Simulation summary

compound & case & functional & remark & O 1s core-level binding energy shift relative to the O average in the defect-free film [eV] \\
\hline
amorphous In-Ga-Zn oxide (In:Ga:Zn = 2:1:3) & O atom (neighbours Ga at 1.87 Å (which has 4 O), In at 2.15 Å (6 O), In at 2.19 Å (5 O), In at 2.62 Å (5 O); 2.85 Å from the defect) at interstitial H (charge -1; as H on metal; nearest metals In at 1.7 Å, Ga at 2.6 Å, Zn at 2.7 Å, Ga at 2.8 Å and Zn at 3.1 Å) & r2SCAN ΔSCF & not checked against measurements; a learned potential made the glass; usually not the lowest form at this charge; includes a lasting rearrangement of the glass; without the cell's charged background, about 0.2 eV higher per unit of positive charge & 0.34 \\